Computed values

Compound	Symmetry	Case	Functional	Remark	ΔEf [eV]
Rb2NaNbOF5	I4mm	V_{F}^0 (4-fold site), 30-site supercell, all Δμ = 0 relative to the elemental phases	GGA-PBEsol	-	5.93
CaSb2F12	-	V_{F}^0 (site 1 of 6) in a sheet, 30-site supercell, all Δμ = 0 relative to the elemental phases	r²SCAN	doubtful: it includes the strain energy of another functional's geometry	3.98
Ti4AlAsN2	P-6m2	V_{N}^0, 32-site supercell, all Δμ = 0 relative to the elemental phases	GGA-PBEsol	-	4.73
CaMg2Zn9	C2/m	V_{Zn}^0 (site 2 of 3), 36-site supercell, all Δμ = 0 relative to the elemental phases	r²SCAN	-	0.53
LaYCu2O2Te2	P4mm	Cu_{Y}^0, 32-site supercell, all Δμ = 0 relative to the elemental phases	GGA-PBEsol	-	6.65
CsUCuSe3	Cmcm	Cu_{U}^0, 36-site supercell, all Δμ = 0 relative to the elemental phases	DFT-LDA	doubtful: it includes the strain energy of another functional's geometry	2.48
RbMgBiCl6	P312	V_{Cl}^0, 27-site supercell, all Δμ = 0 relative to the elemental phases	PET-OMat-S (machine-learned potential)	-	2.94
Sr2Ta5O9	P4/mmm	V_{Ta}^0 (6-fold site), 32-site supercell, all Δμ = 0 relative to the elemental phases	GGA-PBEsol	-	4.73